Task: estimate the rev-vdW-DF2 result for a neutral Pb vacancy in PbZnS2 (space group P63mc) (32-atom cell) (remark: doubtful).
Answer: total spin moment per cell 0.179 Bohr magnetons and largest local magnetic moment (spin contribution) 0.017 Bohr magnetons

Task: estimate the AM05 result for a neutral vacancy on the Ba sublattice (V_Ba) (site 1 of 2) in hexagonal perovskite Ba3CaRu2O9 (30-site supercell) (remark: doubtful: the moment doesn't fit the electron count, so bands are partly filled on this k-mesh).
Answer: total spin moment per cell 5.075 Bohr magnetons and largest local magnetic moment (spin contribution) 0.995 Bohr magnetons